Computed values

AlPt2Sc (P63/mmc), at the lattice parameters of ScPt2Sn by GGA-PBEsol -> density of states within about 0.2 eV of the Fermi level 0.645 states/eV per atom
In3AlN2As2 (C2) by LDA -> density of states within about 0.2 eV of the Fermi level 0.039 states/eV per atom
Ag2ScSb (P4/mmm) by HSE06 -> density of states within about 0.2 eV of the Fermi level 0.249 states/eV per atom, mean Fermi velocity 5.968 10⁵ m/s
Zn5TiSb (P4/mmm) by SG4 -> density of states within about 0.2 eV of the Fermi level 0.545 states/eV per atom